Calculated properties

bare TiN (100) substrate, C atom (in C6H18HfN3; bonded to 3 H and N; one of 6 alike) of the adsorbed product of the step Hf(NMe2)4 → Hf(NMe2)3* + NMe2*, coverage 0.86 per nm²; r2SCAN+rVV10 (remark: the program warned about the relaxation's electronic state; the product may have lower forms); shortest bond length C-H 1.09 Å; longest bond length C-H 1.10 Å; bond length C-N 1.46 Å; height above the adsorbate-free surface's top heavy atom 2.8 Å
gas-phase fragmentation of precursor ion [NF$_2$Cl]⁻ (a loose complex) to product ion [NF$_2$]⁻ by neutral loss of Cl; ωB97M-V//ωB97X-D3(BJ) (remark: not checked against measurements); dissociation energy at 0 K 2.68 eV
Si, zinc–carbon defect pair (Zn$_{\mathrm{Si}}$–C$_{\mathrm{i}}$), charge -1, spin 1/2, about C2v symmetry, nucleus: C with 2 Si at 1.79 to 1.80 Å and 1 Zn at 1.94 Å, part of the defect and with the most spin; r2SCAN on HSE06 geometries (remark: a lower, rearranged state exists); net spin on the atom (in its Voronoi cell) 0.569 electrons
In-Ga-Zn oxide (amorphous, 10:1:1 metal atomic ratio), Ga atom (bonded to 4 O; 3.60 Å from the defect) at an O vacancy (charge +2; the missing O was bonded to 3 In; nearest metals In at 2.3 Å, In at 2.5 Å, In at 3.0 Å, In at 3.2 Å and In at 3.5 Å); r²SCAN (remark: such values missed their lab check; a learned potential made the glass); quadrupole coupling C_Q of ⁷¹Ga 16.0 MHz; field-gradient asymmetry η 0.74